First-principles data

crystal  case  method  remark  result
a-SiO2 slab with 4.1 surface OH per nm²  reaction O-H* + RuO4 → O-RuO3(OH)* at a full inhibitor layer of butanoic acid (bound by nPrCOOH + OH* → C4H7O2* + H2O; 3.4 per nm²), less one molecule per cell,, at a gas pressure of 10 Pa, in a 1.45 nm² simulation cell  transition-state theory on HSE06-D3(BJ)//r2SCAN+rVV10  not checked against measurements; one patch of a glass that a learned potential made; the slab has a lower form; with estimated vibrations  log10 of the rate constant from the adsorbed state in s⁻¹ at 250 °C -0.3
bare W(110)  reaction HfCp(OMe)3 → C8H13HfO3* + H* (by C-H scission; HfCp(OMe)3 = (cyclopentadienyl)trimethoxohafnium) at a full inhibitor layer of butanethiol (bound by BuSH → C4H9* + S* + ½ H2; 2.7 per nm²), less one molecule per cell,, 1.48 nm² cell, gas at 10 Pa  transition-state theory on optB88-vdW//r2SCAN+rVV10  not checked against measurements; with estimated vibrations  log10 of the rate constant from the adsorbed state in s⁻¹ at 250 °C 8.4; base-10 logarithm of the reverse rate coefficient in s⁻¹ at 250 °C 1.3; log10 of the reactive uptake coefficient at 250 °C -0.3
a-Si3N4 with 4.3 NH2/nm² and 4.3 NH/nm²  reaction N-H* + Hf(MeCp)2Me(OMe) → N-Hf(MeCp)2(OMe)* + CH4 (Hf(MeCp)2Me(OMe) = methoxo(methyl)bis(methylcyclopentadienyl)hafnium) at a full inhibitor layer of acetylacetone (enol) (bound by Hacac + NH2* → C5H7O2* + NH3; 3.4 per nm²), at a gas pressure of 10 Pa, in a 1.16 nm² simulation cell  transition-state theory on optB88-vdW//r2SCAN+rVV10  not checked against measurements; from a constrained structure, not a true saddle; its edge-sharing tetrahedra may be unusually reactive; one patch of a glass that a learned potential made; the slab has a lower form; with estimated vibrations  log10 of the rate constant from the adsorbed state in s⁻¹ at 250 °C -64.0
a-HfO2 slab with 6.7 surface OH per nm²  reaction Hf(NEtMe)4 → HfC12H32N4(H)* (in which the surface's O-H bond parts, with what it took from the surface in brackets; Hf(NEtMe)4 = tetrakis(ethylmethylamido)hafnium) at a full inhibitor layer of acetylacetone (enol) (bound by Hacac + OH* → C5H7O2* + H2O; 3.3 per nm²), less one molecule per cell,, at a gas pressure of 10 Pa, in a 1.19 nm² simulation cell  transition-state theory on optB88-vdW//r2SCAN+rVV10  not checked against measurements; crowded by its periodic images; one patch of a glass that a learned potential made; with estimated vibrations  log10 of the rate constant from the adsorbed state in s⁻¹ at 250 °C -1.1
Si0.5Ge0.5(100)-(2×1), with one H on each dimer atom  reaction Si-H* + SiH3Me → Si-SiH2Me* + H2 (SiH3Me = methylsilane), 1.22 nm² cell, gas at 10 Pa  transition-state theory on HSE06-D3(BJ)//r2SCAN+rVV10  r2SCAN+rVV10 missed its lab check on sticking probabilities; one random arrangement of the alloy; other bonds change too; with estimated vibrations  log10 of the rate constant from the adsorbed state in s⁻¹ at 250 °C -8.7
pristine Cu(111)  reaction toluidine → C7H8N* + H* (by N-H scission; toluidine = p-toluidine), at a gas pressure of 10 Pa, in a 0.88 nm² simulation cell  transition-state theory on rev-vdW-DF2//r2SCAN+rVV10  this method missed its lab check on sticking probabilities  log10 of the rate constant from the adsorbed state in s⁻¹ at 250 °C 0.5
pristine Ru(0001)  reaction [C6H17N2Si]* + Hf(NMe2)4 → NMe2* + [C6H17N2Si]Hf(NMe2)3* (Hf(NMe2)4 = tetrakis(dimethylamido)hafnium) at a full inhibitor layer of bis(dimethylamino)dimethylsilane (bound by SiMe2(NMe2)2 → SiC6H17N2* + ½ H2; 1.9 per nm²), at a gas pressure of 10 Pa, in a 1.57 nm² simulation cell  transition-state theory on optB88-vdW//r2SCAN+rVV10  not checked against measurements; from a constrained structure, not a true saddle; with estimated vibrations  log10 of the rate constant from the adsorbed state in s⁻¹ at 250 °C -15.6
amorphous Al2O3 with 7.2 OH per nm²  reaction O-H* + Hf(MeCp)2Me(OMe) → O-Hf(MeCp)2Me* + MeOH (Hf(MeCp)2Me(OMe) = methoxo(methyl)bis(methylcyclopentadienyl)hafnium), 2.22 nm² cell, gas at 10 Pa  transition-state theory on optB88-vdW//r2SCAN+rVV10  r2SCAN+rVV10 missed its lab check on sticking probabilities; a lower path may exist; includes a rearrangement of the surface; one patch of a glass that a learned potential made; the slab has a lower form; with estimated vibrations  log10 of the rate constant from the adsorbed state in s⁻¹ at 250 °C 8.3
pristine Mo(110)  reaction SiH2(NEt2)2 → SiH(NEt2)2* + H* (SiH2(NEt2)2 = bis(diethylamino)silane) at a full inhibitor layer of butanethiol (bound by BuSH → C4H9S* + ½ H2; 5.9 per nm²), at a gas pressure of 10 Pa, in a 1.54 nm² simulation cell  transition-state theory on rev-vdW-DF2//r2SCAN+rVV10  not checked against measurements; a surface atom is drawn up, over an unknown barrier; from a constrained structure, not a true saddle; with estimated vibrations  log10 of the rate constant from the adsorbed state in s⁻¹ at 250 °C -51.3
bare TiN(100)  reaction HfCl4 → HfCl3* + Cl* at a full inhibitor layer of butylphosphonic acid (bound by BuPO3H2 → PC4H10O3* + ½ H2; 5.6 per nm²), 1.78 nm² cell, gas at 10 Pa  transition-state theory on optB88-vdW//r2SCAN+rVV10  not checked against measurements; from a constrained structure, not a true saddle; its electronic state is in doubt; with estimated vibrations  log10 of the rate constant from the adsorbed state in s⁻¹ at 250 °C -64.0
a-Ta2O5 slab with 4.7 surface OH per nm²  reaction O-[C4H12NSi]* + Ru(EtCp)2 → O-Ru(EtCp)* + [C4H12NSi]EtCp (Ru(EtCp)2 = bis(ethylcyclopentadienyl)ruthenium) at a full inhibitor layer of bis(dimethylamino)dimethylsilane (bound by SiMe2(NMe2)2 + H* → SiC4H12N* + C2H7N; 3.1 per nm²), less one molecule per cell,, at a gas pressure of 10 Pa, in a 1.27 nm² simulation cell  transition-state theory on HSE06-D3(BJ)//r2SCAN+rVV10  not checked against measurements; from a constrained structure, not a true saddle; one patch of a glass that a learned potential made; the slab has a lower form; with estimated vibrations  log10 of the rate constant from the adsorbed state in s⁻¹ at 250 °C -38.0
amorphous MoO3 with 4.1 OH per nm² (a model of molybdenum's native oxide)  reaction O-H* + MoO2Cl2 → O-MoOCl2(OH)*, 1.46 nm² cell, gas at 10 Pa  transition-state theory on HSE06-D3(BJ)//r2SCAN+rVV10  r2SCAN+rVV10 missed its lab check on sticking probabilities; an approximate top, which may be no true saddle; one patch of a glass that a learned potential made; with estimated vibrations  log10 of the rate constant from the adsorbed state in s⁻¹ at 250 °C 6.8